Simulation summary

Compound	Space group	Theory	Result
CuSnP2	I-42d, tetragonal	r²SCAN	interband ε_2 at 3 eV 7.9; interband ε_2 at 5 eV 12
Ca2MgNi2	Immm, orthorhombic	r²SCAN	interband ε_2 at 3 eV 9.0; interband ε_2 at 5 eV 1.9
Sc2MgAu	P4/mmm, tetragonal	r²SCAN	interband ε_2 at 3 eV 7.4; interband ε_2 at 5 eV 7.6
NbPd2Cu2	C2/m, monoclinic	r²SCAN	interband ε_2 at 0.5 eV 21; interband ε_2 at 0.75 eV 29; interband ε_2 at 1 eV 41; interband ε_2 at 1.25 eV 39; interband ε_2 at 1.5 eV 35; interband ε_2 at 2 eV 26
Ti4VIr3	Pmmm, orthorhombic	r²SCAN	interband ε_2 at 3 eV 19; interband ε_2 at 5 eV 14
Ru2InSn	P4/mmm	r²SCAN	interband ε_2 at 0.5 eV 15; interband ε_2 at 0.75 eV 5.5; interband ε_2 at 1 eV 3.8; interband ε_2 at 1.25 eV 4.9; interband ε_2 at 1.5 eV 8.0; interband ε_2 at 2 eV 20
BaAu5Ga2	Immm, orthorhombic	r²SCAN	interband ε_2 at 0.5 eV 51; interband ε_2 at 0.75 eV 47; interband ε_2 at 1 eV 34; interband ε_2 at 1.25 eV 30; interband ε_2 at 1.5 eV 24; interband ε_2 at 2 eV 20
antiperovskite Ce3AlN	Pm-3m	r²SCAN	interband ε_2 at 3 eV 8.8; interband ε_2 at 5 eV 8.3
Y4Rh7Ge6	Im-3m, cubic	r²SCAN	interband ε_2 at 3 eV 17; interband ε_2 at 5 eV 9.1
Cu2AsS3	Cmc21, orthorhombic	r²SCAN	interband ε_2 at 3 eV 6.7; interband ε_2 at 5 eV 3.7
Y2Pd4AuGe3	P-4m2, tetragonal	r²SCAN	interband ε_2 at 0.5 eV 81; interband ε_2 at 0.75 eV 45; interband ε_2 at 1 eV 32; interband ε_2 at 1.25 eV 25; interband ε_2 at 1.5 eV 15; interband ε_2 at 2 eV 8.7
Sr3Pd4P4	Pmmm	r²SCAN	interband ε_2 at 0.5 eV 42; interband ε_2 at 0.75 eV 21; interband ε_2 at 1 eV 16; interband ε_2 at 1.25 eV 14; interband ε_2 at 1.5 eV 11; interband ε_2 at 2 eV 9.2
La2Ni3OsSi4	P-4m2, tetragonal	r²SCAN	interband ε_2 at 0.5 eV 50; interband ε_2 at 0.75 eV 43; interband ε_2 at 1 eV 33; interband ε_2 at 1.25 eV 26; interband ε_2 at 1.5 eV 19; interband ε_2 at 2 eV 17
TaZn2Al	P4/mmm, tetragonal	r²SCAN	interband ε_2 at 3 eV 15; interband ε_2 at 5 eV 13
YNi2In3	P6/mmm, hexagonal	r²SCAN	interband ε_2 at 3 eV 12; interband ε_2 at 5 eV 9.4
La3Pd2Zn2Si4	Immm, orthorhombic	r²SCAN	interband ε_2 at 0.5 eV 68; interband ε_2 at 0.75 eV 36; interband ε_2 at 1 eV 18; interband ε_2 at 1.25 eV 14; interband ε_2 at 1.5 eV 15; interband ε_2 at 2 eV 14